First-principles data

Compound	Space group	Functional	Result
C16H22O10Pb2	P-1	r²SCAN+rVV10	average atomic basin volume of lead from Bader analysis 23.3 Å^3; average atomic basin volume of hydrogen from Bader analysis 6.2 Å^3; average atomic basin volume of carbon from Bader analysis 8.7 Å^3; average atomic basin volume of oxygen from Bader analysis 15.6 Å^3
CaNiSn	Pnma, no. 62	DFT (r2SCAN)	resistivity–mean free path product along the worst axis 23.4 ×10⁻¹⁶ Ω m²